Calculated properties

Zr₃Pt₂PdZn₃ (P6̄2m) | r²SCAN | density of states within about 0.2 eV of the Fermi level 0.597 states/eV per atom